Calculated properties

1. hexagonal Sc3CuS3Se2 (P-62m, No. 189): PBE length of lattice vector a 8.648 Å, unit cell dimension c 4.130 Å, ρ 2.809 g/cm³, average nearest-neighbor distance 2.371 Å, mean nearest-neighbour (NN) distance of selenium for a coordination number of 3 2.642 Å
2. hexagonal Ba2Ag2CS (P-6m2, No. 187): PBEsol length of lattice vector a 4.264 Å, unit cell dimension c 8.815 Å